Calculated properties

Crystal; Space group; Theory; Result
tetragonal CoO4Sr2; I4/mmm; r2SCAN meta-GGA; "solar absorption efficiency of a flat surface 64 %; visible light transmittance of a film 10 nm thick 69 %; localized surface plasmon resonance quality factor −ε1/ε2 at 633 nm 0.00; power reflection coefficient at 633 nm 35 %; average interband ε2 from 800 to 2500 nm 4.4; volume-normalized absorption cross-section of a small spherical particle in water, averaged over λ = 700–1350 nm 13.2 μm² per μm³"
U2Ga3Al; P-6m2; r2SCAN meta-GGA; "solar absorption efficiency of a flat surface 47 %; visible light transmittance of a film 10 nm thick 22.7 %; localized surface plasmon resonance quality factor −ε1/ε2 at 555 nm 0.00; power reflection coefficient at 555 nm 53 %"
orthorhombic Co5Ge3La; Cmcm; r2SCAN meta-GGA; "solar absorption efficiency of a flat surface 45 %; visible light transmittance of a film 10 nm thick 25 %; localized surface plasmon resonance quality factor −ε1/ε2 at 633 nm 0.02; power reflection coefficient at 633 nm 55 %; average interband ε2 from 800 to 2500 nm 36.4; volume-normalized absorption cross-section of a small spherical particle in water, averaged over λ = 700–1350 nm 4.6 μm² per μm³"
Mn6Ni16Si7 G-phase; -; r2SCAN meta-GGA; "solar absorption efficiency of a flat surface 41 %; visible light transmittance of a film 10 nm thick 23 %; localized surface plasmon resonance quality factor −ε1/ε2 at 633 nm 0.08; power reflection coefficient at 633 nm 57 %; average interband ε2 from 800 to 2500 nm 40.4; volume-normalized absorption cross-section of a small spherical particle in water, averaged over λ = 700–1350 nm 4.9 μm² per μm³"
tetragonal B2Mn5Si; I4/mcm; r2SCAN meta-GGA; "solar absorption efficiency of a flat surface 43 %; visible light transmittance of a film 200 nm thick 0.00 %; localized surface plasmon resonance quality factor −ε1/ε2 at 555 nm 0.15; power reflection coefficient at 555 nm 56 %; absolute reflectance anisotropy between polarizations at 555 nm 3 points"